First-principles data

a-HfO2 (F coverage: 6.7 nm⁻²), tricarbonyl(trimethylenemethane)ruthenium adsorbed on a full inhibitor layer of butanethiol (bound by BuSH + F* → C4H9S* + HF; 4.2 per nm²), 1.19 nm² cell; transition-state theory on ωB97M-V//r2SCAN+rVV10 (remark: not checked against measurements; one patch of a glass that a learned potential made; the slab has a lower form; with estimated vibrations); Arrhenius activation energy Ea,des for desorption of the intact molecule, T = 250 °C: 0.65 eV; log10 k_des (k_des in s⁻¹) for desorption of the intact molecule at 150 °C: 9.8; log10 k_des (k_des in s⁻¹) for desorption of the intact molecule at 250 °C: 11.3; log10 k_des (k_des in s⁻¹) for desorption of the intact molecule at 350 °C: 12.3